{"compound": "Pd₅Pt", "space_group": "P6̄m2, No. 187", "method": "PET-OMAD-S (machine-learned potential)", "formation enthalpy [eV/atom]": 0.0}
{"compound": "MnFe2Ni3", "space_group": "P4/mmm", "system": "Cu substituting for Ni (site 3 of 4), 16.7% Cu", "method": "HSE12s", "highest spin moment of any atom [μB]": 4.004}
{"compound": "AlInSc₂N₄(110) slab", "space_group": "P4mm, No. 99", "system": "4.5 Å film", "method": "DFT-HSE06", "electron affinity [eV]": 2.0}
{"compound": "Hg₂Cd₃SeTe₄(100) slab", "space_group": "Imm2, No. 44", "system": "4.6 Å film", "method": "DFT-HSE06", "electron affinity [eV]": 3.5}
{"compound": "Y₂SiS", "space_group": "I4₁/amd, No. 141", "system": "chlorine atom occupying a sulfur lattice site, 10% Cl", "method": "DFT-HSE06", "DOS near EF (about ±0.4 eV) [states/eV per atom]": 0.129}
{"compound": "ScPdAg", "space_group": "I4mm", "system": "(110) surface, 9.7 Å film", "method": "PET-OMat-S (machine-learned potential)", "surface energy [J/m²]": 1.0}
{"compound": "YPSe4", "space_group": "P-1", "method": "r2SCAN+D3(BJ)-ATM", "conduction-band effective mass [mₑ]": 0.70}
{"compound": "ZnBeSe₂(010) slab", "space_group": "Pmc2₁, No. 26", "system": "6.6 Å film", "method": "DFT-HSE06", "surface energy [J/m²]": 0.4}
{"compound": "Ni₉Pt₂Mn(0001) slab", "space_group": "P3̄m1, No. 164", "system": "18.6 Å film", "method": "DFT-PBEsol", "net magnetization [Bohr magnetons per atom]": 0.8}
{"compound": "Sc8Bi3AsTe4", "space_group": "R-3m", "system": "neutral Bi vacancy, 32-atom cell, from the pure elements", "method": "DFT-PBEsol", "E_f [eV]": 2.6}
{"compound": "Pd₄RhTi₅", "space_group": "P4/mmm, No. 123", "system": "vanadium atom occupying a titanium lattice site (site 1 of 3), 1 in 20", "method": "DFT-PBEsol", "remark": "doubtful", "spin polarization near the Fermi level [%]": -0.10, "net magnetic moment of the simulation cell (spin only) [μB]": 0.511}
{"compound": "Ti4Fe5Ga", "space_group": "P4/mmm", "method": "PET-OMat-S (machine-learned potential)", "elastic stiffness coefficient c44 [GPa]": 79.37, "ν_VRH": 0.270, "aggregate compressional wave velocity VP [km s⁻¹]": 6.545, "S-wave velocity of the polycrystalline material [km s⁻¹]": 3.674, "elastic Debye temperature θD [K]": 521.8}
{"compound": "PbMg₂F₆(101̄1) slab", "space_group": "P3̄1m, No. 162", "system": "10.3 Å film", "method": "DFT-PBEsol", "surface energy [J/m²]": 0.5}
{"compound": "In₃CuAg₁₂", "space_group": "P4/mmm, No. 123", "system": "neutral vacancy on the silver sublattice (site 2 of 5), 32-atom cell, from the pure elements", "method": "DFT-PBEsol", "E_f [eV]": 0.8}
{"compound": "La2NTe", "space_group": "Cccm", "method": "DFT-r2SCAN", "lattice parameter a [angstrom]": 5.886, "unit-cell parameter b [angstrom]": 13.37, "lattice parameter c [angstrom]": 5.950}
{"compound": "Ir₂Ti₃Ge₃(101̄0) slab", "space_group": "P6̄2m, No. 189", "system": "6.1 Å film", "method": "DFT-r2SCAN", "average nearest-neighbor distance [angstrom]": 2.548, "distance between the top and bottom atomic planes of the slab [angstrom]": 4.095, "minimum nearest-neighbour distance [angstrom]": 2.498}
{"compound": "BaCa3Se4", "space_group": "P4/mmm", "method": "DFT-HSE06", "volume per atom [A^3/atom]": 29}
{"compound": "In₃Hg₂Ag₃Te₂Se₆", "space_group": "P1, No. 1", "method": "DFT-HSE06", "hole effective mass mh* harmonically averaged over directions [mₑ]": 0.168, "alloy formation enthalpy from the P4̄ parent compounds Ag₃Hg₂In₃Te₈ and Ag₃Hg₂In₃Se₈ [meV per atom]": 8.808}
{"compound": "SnPd₂Se₃", "space_group": "P3̄, No. 147", "system": "neutral helium in an interstitial position, 36-atom cell, from the pure elements", "method": "r2SCAN+D3(BJ)-ATM", "E_f [eV]": 0.9}
{"compound": "Al2Ge2O7", "space_group": "C2/c", "system": "(001) surface, 4.6 Å film", "method": "rigid-ion Morse (force field)", "surface energy [J/m²]": 2.1}
{"compound": "Zr5TiN6", "space_group": "P-3m1", "system": "Hf substituting for Ti, 1 in 4", "method": "DFT-r2SCAN", "DOS near EF (about ±0.4 eV) [states/eV per atom]": 0.331}
{"compound": "Cu₂Pt₂Y", "space_group": "I4/mmm, No. 139", "method": "DFT-PBEsol", "remark": "without LO-TO splitting", "top zone-centre optical mode [1/cm]": 202}
{"compound": "Sn₂PdAg₃Zr₂", "space_group": "Pn3̄m, No. 224", "method": "optB88-vdW", "remark": "doubtful: it includes the strain energy of another functional's geometry", "alloy formation enthalpy from the Fm3̄m parent compounds ZrPd₂Sn and ZrAg₂Sn [meV per atom]": 1.394}
{"compound": "LiNbO3", "space_group": "Pm", "system": "F substituting for O (2-fold site), 1 in 18", "method": "AM05", "remark": "doubtful: it includes the strain energy of another functional's geometry", "substitution energy [eV]": -0.7}
{"compound": "Ni₃Mo₄", "space_group": "Cmmm, No. 65", "system": "manganese atom occupying a molybdenum lattice site (15-fold site), 1 in 16", "method": "DFT-PBEsol", "spin polarization near the Fermi level [%]": -3.00, "net magnetic moment of the simulation cell (spin only) [μB]": 3.159, "highest spin moment of any atom [μB]": 2.889}
{"compound": "YGa3Al2", "space_group": "P-3m1", "system": "(11-20) surface, 11.3 Å film", "method": "r2SCAN+SOC", "work function φ [eV]": 4.1}
{"compound": "B20 RuGe", "space_group": "P213", "system": "Cd substituting for Ru, 1 in 16", "method": "DFT-r2SCAN", "calculated energy separation between the highest filled and lowest empty states [eV]": 0.000}
{"compound": "SnLa", "system": "(001) slab, about 13 Å thick, with Ba for the outermost La", "method": "HSEsol", "calculated E_gap [eV]": 0.0}
{"compound": "HgCd₄STe₄", "space_group": "R3m, No. 160", "system": "selenium atom occupying a sulfur lattice site, 1 in 4", "method": "r2SCAN+rVV10", "substitution energy [eV]": 0.0}
{"compound": "palladium(II) sulfate (PdSO₄)", "space_group": "C2/c, No. 15", "system": "arsenic atom occupying an oxygen lattice site (site 2 of 2), 1 in 32", "method": "WC", "remark": "doubtful: it includes the strain energy of another functional's geometry", "substitution energy [eV]": 2.7}
{"compound": "GaIn₂P₂As", "space_group": "Cm, No. 8", "system": "neutral arsenic on the indium site (next to 1 As and 3 P), 36-atom cell, from the pure elements", "method": "r2SCAN+D3(BJ)-ATM", "E_f [eV]": 2.3}
{"compound": "ScZrRu2", "space_group": "Fm-3m", "system": "neutral Zr vacancy, 32-atom cell, from the pure elements", "method": "PET-MAD-S 1.6 (machine-learned potential)", "E_f [eV]": 5.4}